Simulation summary

crystal  space group  case  functional  result
zinc-blende indium(III) phosphide  F4̄3m, #216  +1.2% shear strain between [110] and [001]  Vashishta (force field)  strain-induced change in total energy 0.421 meV atom⁻¹; shear component of the stress tensor 0.443 GPa
Pb₄Sn₃Se₇  R3̄m, #166  -1% biaxial strain in the (0001) plane  MACE-MPA-0 (machine-learned potential)  strain-induced change in total energy 0.991 meV atom⁻¹; average in-plane stress (tensile positive) -0.545 GPa